hydroxylated α-Al2O3(0001) slab carrying 15.3 bridging OH groups per square nanometer of surface, Al atom (in C2H6AlO3; bonded to O and C, and to 3 O of the surface) of the adsorbed product of the step O-AlMe2* + O3 → O-AlMe(OOOMe)* (earlier: AlMe3 monomer binds at O-H and loses Me as CH4), adsorbed at a surface density of 0.73 × 10¹⁴ per cm² by PBEsol ΔSCF on r²SCAN+rVV10 geometries (remark: its lab check passed, but had no case like this; its calibration, in a metal, may not carry over; the product may have lower forms) → core-level Al 2p3/2 binding energy (from the vacuum level of the adsorbate-free surface, calibrated to one measured line) 77.27 eV